DFT-LDA gives a 2D slab of rhombohedral antimony tritelluride (1-layer) a conduction band minimum below the vacuum level of 4.55 eV.
DFT (PBE) predicts that the (0001) surface of D019 Ti3Sn (P63/mmc) (9.5 Å film) has a density of electronic states g(E) within roughly 0.2 eV on either side of the Fermi level of 1.530 states/eV per atom.
DFT-LDA predicts that Al$_3$Co (Pm$\bar{3}$m, cubic) has a crystallographic density D$_x$ of 4.469 g/cm3, a mean NN distance of 2.639 Å, an a of 3.732 Å, an average bond length from Al to its 12 closest atoms of 2.639 Å and an average bond length from Co to its 12 closest atoms of 2.639 Å.
DFT (PBE) predicts that AgLiS (F$\bar{4}$3m, cubic) has an atomic volume of 18.1 Å³ per atom.
PET-OMat-S (machine-learned potential) gives PtNi$_3$GeSi (P3m1, trigonal) a C$_{44}$ of 40.14 GPa and a Hill-averaged Poisson ratio of 0.399.
DFT (PBEsol) predicts that CuZnSe$_2$ (R3m, rhombohedral) has an a of 3.891 Å and a c lattice constant of 19.23 Å.
DFT (PBEsol) predicts that a neutral missing Cu atom in CuInSSe (Pmm2, orthorhombic) (32-site supercell, all Δμ = 0 relative to the elemental phases) has an energy of formation of 0.57 eV.
DFT (PBE) predicts that RhCoAl$_2$ (P4/mmm, tetragonal) has a density of electronic states g(E) within roughly 0.4 eV on either side of the Fermi level of 0.356 states/eV per atom, an electron spin polarization in an energy window around E$_F$ of 17.76 % and a maximum local spin moment of 0.322 μB.
PBE+D3 predicts that the (0001) facet of rh-indium sesquioxide (7.3 Å thick film) has an E$_{vac}$ − E$_{VBM}$ of 6.80 eV. In the lab, In2O3 (Ia-3) shows an ionisation energy of 8.15 eV.
PBE+D3(BJ) gives the (11$\bar{2}$0) facet of Ga$_2$AlAs$_3$ (P3m1, trigonal) (10.1 Å thick film) (remark: doubtful: it includes the strain energy of another functional's geometry) a specific surface energy of 0.87 J/m2.
DFT (PBE) predicts that a neutral Ir antisite on the Al site in Al$_2$Ir (P4/mmm, tetragonal) (24-atom host supercell, Ir-rich regime) has an energy of formation of -0.07 eV.
HSE06@PBE gives a 2D slab of ordered InSe$_{0.5}$S$_{0.5}$ (P3m1, trigonal) (4 monolayers) (remark: doubtful) an E$_{vac}$ − E$_{VBM}$ of 5.86 eV.